formula	symmetry	case	functional	remark	result
Ba1 Ni2 O6 Si1	P21/m, monoclinic	-	r²SCAN+U	the magnetic order is undecided	total magnetic moment per atom 0.0 Bohr magnetons per atom
Nb1 Sb1 Se4	P3, trigonal	-	r²SCAN+rVV10	-	E_form -0.6 eV atom⁻¹
Ti-Mo-Al compound Ti15Mo6Al7	R-3, rhombohedral	-	PBEsol	-	ρ 5.62 g/cm3; E_compound − E_competing phases 44 meV per atom; density of states at the Fermi level 0.85 per eV per atom
Al2AsP	P-4m2	(112) surface	r2SCAN	-	ionization potential (IP) 5.8 eV
C1 F1 Ga1 O3	P21/c, monoclinic	-	r²SCAN+rVV10	-	E_form -1.9 eV atom⁻¹
praseodymium cadmium antimonide Pr2Cd3Sb4	Cm, monoclinic	nonmagnetic calculation	r²SCAN+rVV10	-	E_form -0.7 eV atom⁻¹
lanthanum scandium tin oxide LaScSnO5	P21/c, monoclinic	-	r²SCAN+rVV10	-	ρ 6.17 g/cm3; E_coh per atom 6.44 eV atom⁻¹
titanium chromium nitride Ti3CrN	Pm-3m, cubic	double counting: fixed, bands: r2scan, kelvin: 600	r²SCAN+DMFT at 600 K with a fixed double counting, paramagnetic	-	Eg (DMFT, paramagnetic) 0.0 eV; maximum persistent local magnetic moment along one axis in the paramagnetic state (DMFT) 1.16 μ_B; largest single-axis instantaneous local moment from dynamical mean-field theory 2.46 μ_B